Ta2MnCo3Ir2 (Fmmm) by DFT-r2SCAN -> calculated electronic band gap 0.00 eV